compound, symmetry, theory, shortest Au–As bond length [Å], shortest Au–Sb bond length [Å], shortest Sr–As bond length [Å]
ordered SrAuSb0.5As0.5, P-6m2, r2SCAN+rVV10, 2.65, 2.65, 3.36